DFT results

According to HSE06 hybrid DFT, aluminum oxyhydroxide (Pmn2_1, No. 31) has an electronic dielectric constant of 2.98, a frequency of the softest optical mode at the Brillouin-zone center of 285 cm^-1 and a highest Γ-point phonon frequency including LO–TO splitting of 3056 cm^-1.
At the r2SCAN meta-GGA level, ZrBr4 (P2/c) shows an electronic dielectric constant of 3.87.
According to r2SCAN meta-GGA, Bi3 Cs1 S5 (Pnma, No. 62) has an electronic dielectric constant of 8.55.
According to r2SCAN meta-GGA, I1 Li1 Na4 O6 (C2/m, No. 12) has an electronic dielectric constant of 2.76, a lowest optical phonon frequency of 153 cm^-1, a highest Γ-point phonon frequency including LO–TO splitting of 734 cm^-1 and a polar coupling factor 1/ε(∞) − 1/ε(0) of 0.223.
At the r2SCAN meta-GGA level, hafnium carbodiimide (Pnnm, No. 58) shows an electronic dielectric constant of 4.44.
At the r2SCAN meta-GGA level, F4 Li2 Mg1 (Cmmm, No. 65) shows an electronic dielectric constant of 1.89, a lowest optical phonon frequency of 66 cm^-1, a highest Γ-point phonon frequency including LO–TO splitting of 635 cm^-1, a total hyperbolic bandwidth of 335 cm^-1 and a frequency of the softest polar mode of 66 cm^-1.
According to r2SCAN meta-GGA, barium triselenide (P-42_1m, No. 113) has an electronic dielectric constant of 7.26.
According to HSE06 hybrid DFT, KBiTi2O6 (R3) has an electronic dielectric constant of 5.17, a frequency of the softest optical mode at the Brillouin-zone center of -18 cm^-1 and a highest Γ-point phonon frequency including LO–TO splitting of 872 cm^-1.
According to r2SCAN meta-GGA, Bi2 I1 La1 O4 (P4/mmm, No. 123) has an electronic dielectric constant of 6.13.
According to DFT (PBE), GaAlV2O8 (Cm) has an electronic dielectric constant of 5.20, a frequency of the softest optical mode at the Brillouin-zone center of 116 cm^-1, a highest Γ-point phonon frequency including LO–TO splitting of 1030 cm^-1, a static birefringence of 3.64 and a frequency of the softest polar mode of 116 cm^-1.
According to HSE06 hybrid DFT, scandium oxyfluoride (Imma, No. 74) has an electronic dielectric constant of 2.84, a frequency of the softest optical mode at the Brillouin-zone center of 81 cm^-1 and a highest Γ-point phonon frequency including LO–TO splitting of 832 cm^-1.
According to r2SCAN meta-GGA, Al1 B1 Na2 S4 (C2/c, No. 15) has an electronic dielectric constant of 4.18.
At the r2SCAN meta-GGA level, Ag1 Cd1 La1 P2 (P3m1, No. 156) shows an electronic dielectric constant of 13.29.
According to r2SCAN meta-GGA, zircon-type scandium arsenate has an electronic dielectric constant of 3.84, a lowest optical phonon frequency of 96 cm^-1, a highest Γ-point phonon frequency including LO–TO splitting of 951 cm^-1 and a width of the negative-permittivity region between 770 and 1250 cm⁻¹ of 55 cm^-1.
According to r2SCAN meta-GGA, Mo1 Na1 O6 V1 (P-1, No. 2) has an electronic dielectric constant of 3.90, a frequency of the softest optical mode at the Brillouin-zone center of 84 cm^-1, a highest Γ-point phonon frequency including LO–TO splitting of 1025 cm^-1, a frequency of the softest polar mode of 125 cm^-1 and a static birefringence of 1.70.
At the r2SCAN meta-GGA level, Br4 Cu1 Ga1 (P-42c, No. 112) shows an electronic dielectric constant of 3.72, a lowest optical phonon frequency of 42 cm^-1, a highest Γ-point phonon frequency including LO–TO splitting of 277 cm^-1 and a vibrational frequency of Cu with all other atoms fixed of 108 cm^-1.